Simulation summary

r²SCAN on r²SCAN+rVV10 geometries gives a Sr atom (bonded to 10 C, and to 2 O of the surface) of intact adsorbed Sr(C5Me5)2 on OH-terminated α-cristobalite SiO₂(101) bearing 4.9 single Si–OH groups per square nanometer (coverage 0.61 per nm²) (remark: at best metastable, as a reacted form is lower) an atoms-in-molecules (AIM) charge on Sr in the ground state of 1.56 e, a Bader charge of Sr with the core hole (hole charge included) of 1.98 e and a Bader electron gain ΔN of the adsorbate in response to core ionization (overestimates the transferred charge) of 0.07.